Computed values

W$_{2}$PtCo$_{2}$Si$_{4}$ (space group P3m1, no. 156) by TASK => electronic density of states near the Fermi level (within about 0.2 eV) 0.479 states/eV per atom
V$_{2}$Rh$_{3}$ (space group Immm, no. 71) by LDA => electronic density of states near the Fermi level (within about 0.2 eV) 1.089 states/eV per atom
La$_{4}$SbP$_{2}$Te (space group P2/m, no. 10) by MS0 => electronic density of states near the Fermi level (within about 0.2 eV) 0.309 states/eV per atom
CeNi (space group Cmcm, no. 63), +0.5% [010] uniaxial strain by HSE => electronic density of states near the Fermi level (within about 0.2 eV) 0.733 states/eV per atom, ⟨v$_{F}$⟩ 2.917 10⁵ m/s
In2Au2Sn3 (space group I4/mmm) by HSE => electronic density of states near the Fermi level (within about 0.2 eV) 0.325 states/eV per atom
Sn$_{2}$ZrSe$_{4}$Te$_{2}$ (space group P-3m1, no. 164) by r2SCAN+D3(BJ) => electronic density of states near the Fermi level (within about 0.2 eV) 0.169 states/eV per atom
PtCu3 (space group Pm-3m), -2% biaxial strain in the (110) plane by LDA => electronic density of states near the Fermi level (within about 0.2 eV) 0.443 states/eV per atom
TaW$_{5}$Mo$_{4}$ (space group P4/mmm, no. 123), +3% equibiaxial strain in (001) by r²SCAN (remark: doubtful) => electronic density of states near the Fermi level (within about 0.2 eV) 0.482 states/eV per atom
MoS$_{3}$ (space group Cmcm, no. 63) by optB86b-vdW+U => electronic density of states near the Fermi level (within about 0.2 eV) 0.358 states/eV per atom
Sr2Pd4As3Pb (space group P-4m2), -0.75% biaxial strain in the (110) plane by MS-B86bl => electronic density of states near the Fermi level (within about 0.2 eV) 0.530 states/eV per atom, mean in-plane normal stress in the tension-positive convention -0.851 GPa
Ir$_{3}$CuAl$_{6}$ (space group P3m1, no. 156) by rev-vdW-DF2 => electronic density of states near the Fermi level (within about 0.2 eV) 0.401 states/eV per atom
ZrMoVN$_{3}$ (space group Imm2, no. 44) by r²SCAN => electronic density of states near the Fermi level (within about 0.2 eV) 0.582 states/eV per atom
Sc5PBi4 (space group Immm) by r²SCAN => electronic density of states near the Fermi level (within about 0.2 eV) 0.184 states/eV per atom
FeCo2Ir2ZnGa2 (space group P4mm) by HISS => electronic density of states near the Fermi level (within about 0.2 eV) 0.290 states/eV per atom, degree of spin polarisation around E$_{F}$ -40.74 %, highest spin magnetic moment among all atomic sites 3.452 Bohr magnetons
Ta$_{2}$Fe$_{3}$Al (space group P4/mmm, no. 123) by LDA => electronic density of states near the Fermi level (within about 0.2 eV) 0.762 states/eV per atom, degree of spin polarisation around E$_{F}$ 54.56 %, highest spin magnetic moment among all atomic sites 0.824 Bohr magnetons
Y$_{3}$HfO (space group Pm-3m, no. 221) by AM05 => electronic density of states near the Fermi level (within about 0.2 eV) 1.151 states/eV per atom
Ti$_{3}$Co$_{4}$Cu (space group R-3m, no. 166) by GGA-PBEsol => electronic density of states near the Fermi level (within about 0.2 eV) 0.774 states/eV per atom, arithmetic mean of the Voigt and Reuss shear moduli 38.42 GPa, E$_{VRH}$ 108.5 GPa, second-order elastic constant C$_{11}$ 304.1 GPa, second-order elastic constant C$_{12}$ 173.6 GPa, second-order elastic constant C$_{13}$ 140.3 GPa
YFe$_{2}$NiGa$_{4}$ (space group R-3m, no. 166) by GGA-PBEsol => electronic density of states near the Fermi level (within about 0.2 eV) 0.731 states/eV per atom, degree of spin polarisation around E$_{F}$ -9.94 %, arithmetic mean of the Voigt and Reuss shear moduli 62.12 GPa, E$_{VRH}$ 159.6 GPa, second-order elastic constant C$_{11}$ 250.7 GPa, second-order elastic constant C$_{12}$ 94.57 GPa
TiTa$_{7}$ (space group P4/mmm, no. 123), uniaxial ε_[001] = +2%, ε$_{⊥}$ = 0 by GGA-PBEsol => electronic density of states near the Fermi level (within about 0.2 eV) 1.569 states/eV per atom, elastic strain energy 5.408 meV/atom, uniaxial normal stress (compression negative) 4.808 GPa
Hf$_{2}$Ni$_{3}$Si$_{4}$ (space group P-3m1, no. 164) by WC => electronic density of states near the Fermi level (within about 0.2 eV) 0.352 states/eV per atom
Sr$_{2}$Ni$_{3}$O$_{5}$ (space group Cmmm, no. 65) by mBEEF => electronic density of states near the Fermi level (within about 0.2 eV) 0.296 states/eV per atom, degree of spin polarisation around E$_{F}$ -39.59 %, highest spin magnetic moment among all atomic sites 0.147 Bohr magnetons
TiNi$_{6}$Ga (space group P4/mmm, no. 123), with the lattice vectors of CoNi$_{6}$Ga by LDA => electronic density of states near the Fermi level (within about 0.2 eV) 0.758 states/eV per atom
IrNiZn$_{6}$ (space group Pmm2, no. 25) by GGA-PBEsol => electronic density of states near the Fermi level (within about 0.2 eV) 0.336 states/eV per atom, arithmetic mean of the Voigt and Reuss shear moduli 51.82 GPa, E$_{VRH}$ 139.1 GPa, Poisson's ratio (Voigt–Reuss–Hill average) 0.342, polycrystalline P-wave velocity 4.590 km/s, shear sound speed (polycrystalline) 2.248 km/s
Y$_{3}$Pt$_{2}$Ni$_{3}$ (space group P-62m, no. 189) by HSE => electronic density of states near the Fermi level (within about 0.2 eV) 0.257 states/eV per atom
La$_{2}$AuCdSi$_{2}$ (space group P-6m2, no. 187), with the lattice vectors of La$_{2}$AuZnSi$_{2}$ by GGA-PBEsol => electronic density of states near the Fermi level (within about 0.2 eV) 0.855 states/eV per atom
SrCaCuP2 (space group Cmc21) by GGA-PBEsol => electronic density of states near the Fermi level (within about 0.2 eV) 0.528 states/eV per atom
ScHfAu$_{4}$Si$_{2}$ (space group Amm2, no. 38), with the lattice vectors of ScHfPt$_{4}$Si$_{2}$ by r²SCAN => electronic density of states near the Fermi level (within about 0.2 eV) 0.261 states/eV per atom, arithmetic mean of the Voigt and Reuss shear moduli 67.00 GPa, E$_{VRH}$ 183.1 GPa, Poisson's ratio (Voigt–Reuss–Hill average) 0.367, polycrystalline P-wave velocity 4.775 km/s, shear sound speed (polycrystalline) 2.191 km/s
Ag$_{4}$Bi (space group C2/m, no. 12) by r2SCAN+SOC => electronic density of states near the Fermi level (within about 0.2 eV) 0.240 states/eV per atom
SnTe3 (space group P4/nmm) by MS2 => electronic density of states near the Fermi level (within about 0.2 eV) 0.452 states/eV per atom
La$_{2}$AsBi (space group P4/mmm, no. 123), with the lattice vectors of Y$_{2}$AsBi by MS2 => electronic density of states near the Fermi level (within about 0.2 eV) 0.125 states/eV per atom
VTe$_{2}$ (space group P-6m2, no. 187), with the lattice vectors of MoTe$_{2}$ by rev-vdW-DF2 => electronic density of states near the Fermi level (within about 0.2 eV) 0.456 states/eV per atom, degree of spin polarisation around E$_{F}$ 0.79 %, highest spin magnetic moment among all atomic sites 0.887 Bohr magnetons
Co3Al4 (space group I4/mmm) by r²SCAN => electronic density of states near the Fermi level (within about 0.2 eV) 0.269 states/eV per atom, degree of spin polarisation around E$_{F}$ -5.77 %, highest spin magnetic moment among all atomic sites 1.546 Bohr magnetons